Computed values

orthorhombic C1 O3 Pb1 (Pmmn, no. 59), constrained to the BaCO$_{3}$ lattice
functional: LAK
calculated E$_{g}$^dir: 3.907 eV
lab value: unstrained C1 O3 Pb1 (Pnma): band gap = 4.4 eV

monoclinic Hg1 Pb3 Se6 Sn2 (C2/m, no. 12)
functional: HSE12
remark: doubtful
calculated E$_{g}$^dir: 0.790 eV

trigonal ordered Mg$_{0.5}$Cd$_{0.5}$Se$_{0.5}$Te$_{0.5}$ (P3m1, no. 156)
functional: HSE06
calculated E$_{g}$^dir: 1.788 eV

AgS2TaO7 (Cmcm), +1.6% biaxial strain in the (100) plane
functional: r²SCAN0
calculated E$_{g}$^dir: 4.610 eV